Computed values

| crystal | case | theory | remark | ΔV_rel (q = +1, E_F = E_V) [Å3] | relaxation volume for q = +1, E_F at the CBM [Å3] | strain derivative of the defect formation energy, dE_f/dε, for biaxial tension in the (001) plane, q = +1, E_F at the VBM [meV/%] | slope of defect formation energy vs. tensile strain, uniaxial stress along [100], charge +1, Fermi level at the valence band edge [meV/%] |
|---|---|---|---|---|---|---|---|
| ferroelectric orthorhombic HfO2 | La_Hf–V_O pair, lowest-energy structure taken separately for each charge | DD-r²SCAN | not checked against measurements | 8.3 | 10.1 | -124 | -80 |